First-principles data

clean GaN(0001) surface with gallium adatoms in a (2×2) arrangement, neutral Sn atom on Ga's site, 1.05 nm² cell by r2SCAN+rVV10 (remark: the polar slab has an unscreened field) => Bader charge of the Sn atom (in the top atomic layer (a site that bears an adatom)) 1.16 e, Bader charge of the Sn atom (in the top atomic layer (a threefold site)) 1.20 e, Bader charge of the Sn atom (in the third atomic layer) 2.04 e, Bader charge of the Sn atom (in the fifth atomic layer) 2.00 e
clean RuAl(110), etch step XeF2(g) → F (on 2 Al) + XeF (on 1 Ru) (XeF2 breaking its Xe-F bond), 1.00 nm² cell by r2SCAN+rVV10 (remark: r2SCAN+rVV10's magnetism here may be an artefact) => zero-point contribution to the reaction energy, referenced to the separated reactants and taken to the product -0.02 eV
Σ35 (513)[11-2] symmetric tilt grain boundary in rock-salt TiN by r2SCAN meta-GGA (remark: not checked against measurements) => work of separation relative to the crystal's relaxed free surfaces 2.87 J m-2, Griffith work of fracture of the perfect crystal on the boundary planes 5.38 J m-2
3C-SiC (space group F-43m), Te on C's site, charge +2 by HSE06 (partly with r2SCAN force constants) + T-matrix (remark: not checked against measurements; the defect's scattering is probably a little low; a weak resonance can come from the cell's size) => resonance frequency for phonon scattering 4.1 THz
COH* → OH* + C* on Ni/Si-terminated NiSi(111) by r2SCAN+rVV10//rev-vdW-DF2 (remark: the same calculation in rev-vdW-DF2 missed its lab check) => intrinsic activation energy of the surface step, from the adsorbed reactant 0.23 eV
zinc-blende ZnS (space group F-43m), interstitial H next to interstitial H, in its lowest form at each charge by DD-r2SCAN (remark: the pair may not be bound; not checked against measurements) => relaxation volume for q = +2, E<sub>F</sub> at the VBM 28.3 Å^3, trace of the relaxation volume tensor for q = +2, E<sub>F</sub> at the CBM 48.1 Å^3, lowest (most negative or least positive) strain derivative of the formation energy among defect orientations, (001) biaxial tension, charge state +2, Fermi level at the valence band maximum -121 meV/%, maximum dE_f/dε over defect orientations for biaxial tensile strain in the (001) plane, q = +2, E<sub>F</sub> at the VBM -104 meV/%, strain derivative of the defect formation energy for uniaxial stress along [110] (tensile strain positive), charge state +2, E<sub>F</sub> at the VBM, minimum over defect orientations -76 meV/%, strain coefficient of the formation energy (tension positive) for uniaxial loading along [110] with free lateral relaxation, most positive over orientations, charge +2, Fermi level at E<sub>V</sub> -48 meV/%
single adatom of Cu on Mo(110) with one quarter of its top-layer sites taken by Pd by r2SCAN+rVV10 (remark: this method missed its lab check on metal adatoms; the added element's arrangement is assumed) => adatom adsorption energy E<sub>ads</sub> (gas-phase atom as zero, negative if bound) -3.739 eV
amorphous In-Ga-Zn oxide (In:Ga:Zn = 2:3:1), O atom (bonded to 2 In and 1 Ga; 2.25 Å from the defect) at an O vacancy holding two H (charge +2; as one H on metal and a hydroxyl; the missing O was bonded to 2 In, 1 Ga and 1 Zn; nearest metals Ga at 1.8 Å, In at 2.2 Å, Zn at 2.5 Å, In at 2.5 Å and In at 3.6 Å) by r2SCAN meta-GGA (remark: such values missed their lab check; a learned potential made the glass) => ¹⁷O C_Q 5.43 MHz, asymmetry parameter η of the electric field gradient tensor 0.15
gaseous SnCl2(NH3) by PBE0-D3(BJ) => electric dipole moment 5.49 D, HOMO level -7.21 eV, theoretical HOMO–LUMO gap 5.79 eV, ZPE 105.6 kJ mol⁻¹, S⦵(298 K) 367 J/(mol K), harmonic vibrational frequency of the most intense IR band 1166 1/cm
Pt on Zn(0001) in pseudomorphic registry by rev-vdW-DF2 (remark: the same calculation in r2SCAN+rVV10 missed its lab check on wetting) => incremental formation energy per atom of layer 1 vs. unstrained bulk metal (negative values indicate wetting) 0.05 eV, ΔE per atom for adding monolayer 2 from unstrained bulk metal 0.29 eV, ΔE per atom for adding monolayer 3 from unstrained bulk metal 0.12 eV, first-monolayer wetting energy per unit area relative to the bulk metal (negative = wetting) 0.13 J m-2, energy per atom to bury the first monolayer beneath the top substrate layer -0.41 eV
freestanding (110)-oriented cubic fluorite CeO<sub>2</sub> (Fm-3m) film 8 cation layers thick, with 2 × (O replaced by NH) on each face per 42 Å² cell by one-shot HSE06 on r2SCAN+rVV10 orbitals and geometries (remark: not checked against measurements; sensitive to the arrangement of H; one-shot gaps come out too wide in this compound; the k-mesh can miss a band edge) => electron affinity from the bulk CBM, averaged over both surfaces 1.61 eV
a-SiO<sub>2</sub> with a surface OH coverage of 4.1 per nm², reaction C5H9O2* + H2O → tBuCOOH + OH* at a full inhibitor layer of pivalic acid (bound by tBuCOOH + OH* → C5H9O2* + H2O; 2.8 per nm²), 1.45 nm² cell, gas at 10 Pa by transition-state theory on ωB97M-V//r2SCAN+rVV10 (remark: r2SCAN+rVV10 missed its lab check on layers' densities and losses; a higher saddle may lie on the way; one patch of a glass that a learned potential made; the slab has a lower form) => Arrhenius activation energy at 250 °C, relative to the adsorbed state 0.85 eV, log10 of the rate constant from the adsorbed state in s⁻¹ at 250 °C 2.3, log10 of the backward rate constant (s⁻¹) at 250 °C 4.3, log10 of the probability of reaction per gas-surface collision at 250 °C -8.6
substitutional fluorine impurity (F_O) in an amorphous oxide of In and Zn in the atomic ratio 1:2, at an O site originally bonded to In at 2.11 Å, In at 2.13 Å, In at 2.26 Å, In at 2.32 Å by HSE06 hybrid DFT (remark: a learned potential made the glass; not checked against measurements; one site in one model; the ion has left its site, so it's more like an interstitial near a neutral vacancy; includes a lasting rearrangement of the glass) => (+/-) thermodynamic transition level below the conduction band edge -0.71 eV
clean NiAl(110), surface Ni atom (bonded to H, 6 Al and 4 Ni, and to Si of the adsorbate; level with the adsorbate-free surface's top heavy atom; one of 2 alike) beside intact adsorbed SiH3(NiPr2), coverage 1.08 per nm² by r2SCAN+rVV10 (remark: partly dissociated, with a bond stretched by over 18%) => bonded Ni–H distance 1.55 Å, shortest Ni–Al bond length 2.51 Å, longest Ni–Al bond length 2.56 Å, shortest Ni–Ni bond 2.80 Å, length of the longest nickel–nickel bond 2.95 Å, Ni–Si bond length to the adsorbate 2.32 Å
H transfer from H<sub>2</sub>O* to Me-amd* to form HMe-amd* and OH* on Ru(10-15), HMe-amd: N,N'-dimethylacetamidine, Me-amd: N,N'-dimethylacetamidinate by harmonic transition-state theory on optB88-vdW//rev-vdW-DF2 (remark: the same calculation in rev-vdW-DF2 missed its lab check on barriers; no saddle, as the path falls straight to the products) => log10 of the forward reaction rate per site in s⁻¹ at unit coverages and 200 °C 8.3, log10 of the forward reaction rate per site in s⁻¹ at unit coverages and 300 °C 8.8, log10 of the forward reaction rate per site in s⁻¹ at unit coverages and 400 °C 9.1, 300 °C reverse rate constant per site at unit coverages, log10(k/s⁻¹) 7.9
bare tungsten(110), reaction MoCl5 → MoCl4* + Cl* at a full inhibitor layer of isopropanol (bound by iPrOH → C3H7O* + ½ H2; 4.0 per nm²), less one molecule per cell,, 1.48 nm² cell, gas at 10 Pa by transition-state theory on rev-vdW-DF2//r2SCAN+rVV10 (remark: not checked against measurements; from a constrained structure, not a true saddle; the inhibitors move aside, over an unknown barrier; with estimated vibrations) => log10 of the probability of reaction per gas-surface collision at 400 °C 0.0
amorphous Zn2SiO4, reaction Si-O + HF → Si-F + H-O of one molecule with one Si-O bond, at one 1.64 Å bond picked for a low transition state, with the attacked Si bonded to 4 O, and the leaving O to 1 Si and 2 Zn at angles of 108° and 125° to the bond by rev-vdW-DF2 on r2SCAN+rVV10 geometries (remark: not checked against measurements; a learned potential made the glass; other bonds change too; the search is unsure in glasses with a metal; the molecule is no longer intact at the start; includes a lasting rearrangement of the glass) => energy of the pre-reaction complex relative to the gas-phase molecule and the bare glass -0.76 eV
(-111)-oriented monoclinic HfO<sub>2</sub> after surface hydroxylation (2.3 × 10¹⁴ terminal and 2.3 × 10¹⁴ bridging OH groups/cm²), surface Hf atom (bonded to 6 O, and to O of the adsorbate; 1.6 Å below the adsorbate-free surface's top heavy atom) beside the adsorbed product of the step O-SiMe2(NMe2)* + H2O → O-SiMe2(OH)* + HNMe2 (earlier: SiMe2(NMe2)2 binds at O-H and loses NMe2 as HNMe2), coverage 0.76 per nm² by r2SCAN on r2SCAN+rVV10 geometries (remark: the product may have lower forms) => Hf Bader charge (ground state) 2.68 e, Bader charge on Hf in the core-hole state, including the charge of the hole 2.83 e
hydroxylated α-Al2O3(1-102), with 4.1 terminal OH and 4.1 bridging OH per nm², reaction O-H* + SiMe3(NMe2) → O-SiMe3* + HNMe2 (first ligand exchange), 1.22 nm² cell by ωB97M-V//r2SCAN+rVV10 (remark: r2SCAN+rVV10 missed its lab check on barriers; other bonds change too; the saddle may be that of another motion) => E<sub>a</sub> from the adsorbed state 0.13 eV, TS energy vs. separated reactants -0.69 eV, reverse barrier from the adsorbed products 0.96 eV, effective energy barrier including the desorption step (largest climb from any state to any later state) 0.60 eV
wurtzite cadmium selenide (space group P6<sub>3</sub>mc), Ni interstitial (Ni<sub>i</sub>) by HSE06 hybrid DFT (remark: a lower state may be missing; a charge may not be stable; unreliable, as a larger cell changes the relaxation energy greatly; this method missed its lab check on levels) => relaxation energy for electron capture in charge state +2 0.40 eV
gas-phase reaction AlH3(OMe2) → AlH3 + Me2O by a collision-limit estimate on ωB97M(2)//PBE0-D3(BJ) (remark: not checked against measurements) => upper bound on log10(k∞/s⁻¹) at 200 °C 6.2, upper bound on log10(k∞/s⁻¹) at 300 °C 8.0, upper bound on log10(k∞/s⁻¹) at 400 °C 9.3
aqueous cleavage of the Ge-S bond of Ge(OH)3-SGeH3 (a cluster model of sulfur-passivated germanium) by HCl, 3 further explicit waters, etchant at 1 mol/L, its parts already together, associative path by ωB97M-V/SMD//B3LYP-D4 (remark: this method missed its lab check) => ΔE<sub>el</sub>(separated reactants → reactant complex) -51.1 kJ mol⁻¹, electronic energy of TS1 (Ge–Cl bond formation and H transfer) relative to the separated reactants 22.1 kJ mol⁻¹, E<sub>elec</sub> rel. to isolated reactants (INT, adduct) 19.0 kJ mol⁻¹, TS2 electronic energy (Ge-S bond breaks, vs. free reactants) 16.9 kJ mol⁻¹, electronic energy of the post-reactive complex measured from the reactants at infinite separation -17.7 kJ mol⁻¹
amorphous InGaZnO<sub>4</sub> surface at a coverage of 6.9 OH per nm², reacted Zr(NMe2)4 (turned into C8H25N4Zr (with H from the slab, on Ga and O)), coverage 0.86 per nm² by r2SCAN on r2SCAN+rVV10 geometries (remark: one small patch, and a learned potential made the glass; the surface is metastable, as it has a lower form; other products may be lower) => ΔE<sub>vac</sub> relative to the adsorbate-free surface -0.56 eV
amorphous Si<sub>36</sub>F<sub>8</sub>O<sub>68</sub> representing fluorosilicate glass (SiOF) with 7 at.% F, one He atom by r2SCAN+rVV10 (remark: not checked against measurements; the glass is a bond-switching model) => E<sub>sol</sub> (most stable site, vs. free gas, < 0 if bound, median of 5 cells) -0.04 eV, energy of solution from the free gas into the most stable site, zero-point energy included (negative if bound, median of 5 simulation cells) -0.03 eV